First-principles data

tetragonal LiCd2GaSe4 in I-4, point defect Zn_Li, 1 out of 4; r2SCAN; unit-cell edge length a: 5.958 Å; unit-cell edge length c: 11.78 Å; ⟨d⟩ from the doped site to its 4 NNs: 2.488 Å; volumetric strain based on volume per atom: 1.211 %
tetragonal YPdAs in P4/nmm; r2SCAN; unit-cell edge length a: 4.125 Å; unit-cell edge length c: 6.950 Å
hexagonal magnesium boronitride in P63/mmc, point defect Ta_Mg (3-fold site), 1 out of 24; r2SCAN; unit-cell edge length a: 3.571 Å; unit-cell edge length c: 15.70 Å; ⟨d⟩ from the doped site to its 3 NNs: 2.074 Å; volumetric strain based on volume per atom: 0.145 %
cubic antiperovskite Ca3SnO, point defect Br_O, 1 out of 8; r2SCAN; unit-cell edge length a: 4.895 Å; ⟨d⟩ from the doped site to its 6 NNs: 2.702 Å; volumetric strain based on volume per atom: 4.857 %
T′-La-438, point defect Ge_Ni (site 1 of 2), 1 out of 6; r2SCAN; unit-cell edge length a: 3.995 Å; unit-cell edge length c: 26.12 Å; ⟨d⟩ from the doped site to its 4 NNs: 2.095 Å; volumetric strain based on volume per atom: 2.523 %
cubic perovskite barium zirconium oxide; PBEsol; unit-cell edge length a: 4.181 Å; vs lab value: a = 4.191 Å (cubic perovskite, 298 K, X-ray diffraction)
rhombohedral Al6As5Sb in R3, point defect Te_Sb, 1 out of 4; r2SCAN; unit-cell edge length a: 7.064 Å; unit-cell edge length c: 19.93 Å; ⟨d⟩ from the doped site to its 4 NNs: 2.707 Å; volumetric strain based on volume per atom: 0.132 %
rhombohedral La2CSe in R-3m; r2SCAN; unit-cell edge length a: 4.043 Å; unit-cell edge length c: 21.09 Å; density ρ: 6.153 g cm⁻³; mean nearest-neighbour distance: 2.842 Å; mean La–neighbor distance (3 nearest neighbors): 2.753 Å
stannite Cu2HgSiTe4, point defect Cd_Cu, 1 out of 8; r2SCAN; unit-cell edge length a: 6.263 Å; unit-cell edge length c: 11.76 Å; ⟨d⟩ from the doped site to its 4 NNs: 2.816 Å; volumetric strain based on volume per atom: 2.938 %
trigonal Zr3IrGa5 in P31m; r2SCAN; unit-cell edge length a: 6.671 Å; unit-cell edge length c: 4.045 Å
orthorhombic PdAl3 in Pnma, point defect Sn_Al (9-fold site), 1 out of 24; r2SCAN; unit-cell edge length a: 6.654 Å; lattice constant b: 7.852 Å; unit-cell edge length c: 5.038 Å; ⟨d⟩ from the doped site to its 9 NNs: 2.867 Å; volumetric strain based on volume per atom: 1.481 %
CaRuO4 in I41/amd; HSE06; unit-cell edge length a: 7.392 Å; unit-cell edge length c: 6.526 Å
tetragonal Sr2MnPt3Si4 in P-4m2, point defect Ga_Si (site 3 of 3), 6.25% Ga substitution; PBEsol; unit-cell edge length a: 4.208 Å; unit-cell edge length c: 10.12 Å; ⟨d⟩ from the doped site to its 5 NNs: 2.568 Å; volumetric strain based on volume per atom: 0.574 %
AlB2-type TaB2 in P6/mmm, Y substituting for Ta, 12.5% Y; r2SCAN; unit-cell edge length a: 3.106 Å; unit-cell edge length c: 3.369 Å; ⟨d⟩ from the doped site to its 12 NNs: 2.499 Å; volumetric strain based on volume per atom: 2.963 %
orthorhombic Pt2Cu5Ge in Pbam; r2SCAN; unit-cell edge length a: 5.293 Å; lattice constant b: 10.55 Å; unit-cell edge length c: 3.693 Å; density ρ: 12.57 g cm⁻³; mean nearest-neighbour distance: 2.562 Å; minimum distance between any two atoms: 2.536 Å
tetragonal Cu2ZnGeTe4 in I-4, point defect Fe_Ge, 1 out of 4; r2SCAN; unit-cell edge length a: 6.006 Å; unit-cell edge length c: 11.98 Å; ⟨d⟩ from the doped site to its 4 NNs: 2.591 Å; volumetric strain based on volume per atom: -0.679 %
monoclinic zirconium(IV) telluride in C2/m, point defect Sb_Te, 1 out of 24; r2SCAN+D3(BJ); unit-cell edge length a: 6.913 Å; lattice constant b: 3.974 Å; unit-cell edge length c: 7.339 Å; ⟨d⟩ from the doped site to its 3 NNs: 2.871 Å; volumetric strain based on volume per atom: -0.299 %
tetragonal dimanganese boride in I4/mcm, point defect C_B, 1 out of 8; r2SCAN; unit-cell edge length a: 5.003 Å; unit-cell edge length c: 4.085 Å; ⟨d⟩ from the doped site to its 10 NNs: 2.122 Å; volumetric strain based on volume per atom: -0.431 %
tetragonal HfWO4 in I41md; r2SCAN; unit-cell edge length a: 6.833 Å; unit-cell edge length c: 6.095 Å; density ρ: 9.952 g cm⁻³; mean nearest-neighbour distance: 1.994 Å; minimum distance between any two atoms: 1.940 Å
orthorhombic ordered Mg0.75Cd0.25O in Cmmm, point defect Ga_Cd, 1 out of 4; r2SCAN; unit-cell edge length a: 6.161 Å; lattice constant b: 8.691 Å; unit-cell edge length c: 3.074 Å; ⟨d⟩ from the doped site to its 6 NNs: 2.087 Å; volumetric strain based on volume per atom: -0.603 %
trigonal Fr3HCl2 in P3m1; HSE06; unit-cell edge length a: 9.877 Å; unit-cell edge length c: 12.19 Å
CaPd2GeSi in I4mm, Ga substituting for Si, 1 in 5; r2SCAN; unit-cell edge length a: 4.244 Å; unit-cell edge length c: 10.09 Å; ⟨d⟩ from the doped site to its 5 NNs: 2.519 Å; volumetric strain based on volume per atom: 0.887 %
Ga3Al3As2Sb4 in Pmm2; r2SCAN; unit-cell edge length a: 4.242 Å; lattice constant b: 12.74 Å; unit-cell edge length c: 5.980 Å
CoAl5 in P-3m1; PBEsol; unit-cell edge length a: 2.794 Å; unit-cell edge length c: 13.10 Å